Q: What does Stillinger-Weber (force field) give for Zn3S2Te in No. 119 (-4.5% biaxial strain in the (001) plane) (remark: without LO-TO splitting)?
A: The maximum zone-center phonon frequency (no LO-TO splitting) is 461 cm^-1.